When ZnF(H$_{2}$O)$_{5}$⁺ (aq) (singlet octahedral complex) is calculated with B3LYP-D4/C-PCM with 12 explicit outer waters, the mean Zn–F bond distance is 2.073 Å, the ⟨r(Zn–OH2)⟩ is 2.151 Å, the number of H-bonds donated by the solute to the outer waters is 10 and the H-bond count with outer waters (solute as acceptor) is 6.